In4NP2Sb (space group No. 25); HSE06 (remark: doubtful: it includes the strain energy of another functional's geometry); formation energy per atom: -0.02 eV/atom
C12H8AgN5S3 (space group No. 5); r²SCAN+D3(BJ); formation energy per atom: 0.14 eV/atom
Ti10PdPt (space group C2/m); r2SCAN; formation energy per atom: -0.28 eV/atom
ZnPt2Fe (space group No. 123); LDA; formation energy per atom: -0.36 eV/atom
Sn2Sc3N4 (space group No. 166); PBEsol; formation energy per atom: -0.92 eV/atom
Zr5NbC5 (space group C2/m); optB88-vdW (remark: doubtful: it includes the strain energy of another functional's geometry); formation energy per atom: -0.89 eV/atom
Sn3TlY12 (space group No. 123); r2SCAN; formation energy per atom: -0.40 eV/atom
LaB6 (lanthanum hexaboride) (space group No. 221); HSE06; formation energy per atom: -0.60 eV/atom; vs measured: formation enthalpy -400 kJ/mol (cubic hexaboride)
CdCuAgY3Al3 (space group No. 174); PBEsol; formation energy per atom: -0.46 eV/atom
Ba3PSb (space group Pmmn); PET-OMAD-S (machine-learned potential); formation energy per atom: -1.02 eV/atom
Co2Ru2NbTi (space group No. 44); LDA (remark: doubtful: it includes the strain energy of another functional's geometry); formation energy per atom: -0.20 eV/atom
NiIrCoTa (space group No. 47); HSE06 (remark: doubtful: it includes the strain energy of another functional's geometry); formation energy per atom: -0.42 eV/atom